Compound & Case & Method & net spin moment inside the atomic spheres of the Ga(OH) at 139.3 fs [μ_B] \\
\hline
GaN(10-10), with one OH on each top Ga and one H on each top N & recoil ejection of Ga(OH) from the surface, kick along the outward normal to the group Ga(OH) as a whole, which has 3 Ga-N bonds to the surface and whose Ga lies 2.15 Å below the highest atom, 0.99 nm² cell at 0 K, one trajectory after a recoil of 12.06 eV & r2SCAN molecular dynamics & 0.00 \\